## a free-standing (011) film of 8 cation layers cut from polar orthorhombic (Pca21) ZrO2, polar axis c, with 2 H2O taken up on each face and 1 × (H⁺ taken off on the positive face and H⁺ added on the negative face) per 38 Å² cell
LDA on r2SCAN+rVV10 geometries results
remark: not checked against measurements; rough, as the bare film leaves this phase
H2O adsorption energy per cell relative to the bare film (negative = favorable): -6.085 eV

## a free-standing (011) film of 8 cation layers cut from polar orthorhombic (Pca21) HfO2, polar axis c, with 1 × (Cl⁻ added on the positive face and H⁺ added on the negative face) per 37 Å² cell
r2SCAN+rVV10 results
remark: not checked against measurements; rough, as the bare film leaves this phase
energy of reaction of the pristine film with HCl, per charge pair formed on its faces (negative if exothermic): -1.902 eV

## a free-standing (001) film of 6 cation layers cut from polar orthorhombic (Pca21) Hf0.5Zr0.5O2, polar axis c, Hf and Zr in alternate planes, with 3 H2O taken up on each face per 26 Å² cell, faces named by its polarization as cut
PBEsol on r2SCAN+rVV10 geometries results
remark: the same calculation in r2SCAN+rVV10 missed its lab check; the film left that phase as it relaxed, and what it became depends on the search; rough, as the bare film leaves this phase
average adsorption energy E_ads per H2O molecule, referenced to the clean slab (negative if favourable): -1.096 eV